Simulation summary

[LDA] PbBrI (space group R-3m), +1% biaxial strain in the (0001) plane: lowest zone-centre optic mode frequency (negative when imaginary) = 18.69 cm-1
[r²SCAN+rVV10] FePt2Ni (space group P4/mmm), +1% biaxial strain in the (001) plane: magnetic moment = 1.29 μ_B/atom
[HSE06] ScLiTe2 (space group R3m): atomic volume = 28.6 Å3/atom
[AM05] Sr9Te2Se (space group C2/m), on the lattice of Ba9Te2Se: density of states within about 0.4 eV of the Fermi energy = 1.022 states/eV per atom
[PBEsol] NbMo3CN3 (space group P3m1): C33 = 828.6 GPa, C44 = 276.5 GPa, ν_H = 0.221, longitudinal sound velocity v_l (polycrystalline) = 8.874 km/s, polycrystalline shear wave velocity = 5.313 km/s, Debye temperature from elastic wave velocities = 809.5 K
[r2SCAN] Zr2Ti3VO2 (space group Imm2), -1.2% uniaxial strain along [010]: atomic volume = 14.3 Å3/atom
[SCAN+rVV10] MgScPt2Ga2 (space group P-3m1): density of states within about 0.2 eV of the Fermi energy = 0.396 states/eV per atom
[r2SCAN] Ti2NP (space group R3m): c-axis resistivity–mean free path product = 66.58 10⁻¹⁶ Ω m²
[LDA] NaCrTiS4 (space group Cm): highest spin moment of any atom = 2.553 Bohr magnetons
[r2SCAN] RaPbSe2 (space group R-3m): lowest zone-centre optic mode frequency (negative when imaginary) = 30.98 cm-1
[PBEsol] WRuCoPt (space group Pmmm): bulk modulus K = 314 GPa
[r2SCAN] Cs2NaZnF6 (space group Fm-3m), at 4 GPa: atomic volume = 15.3 Å3/atom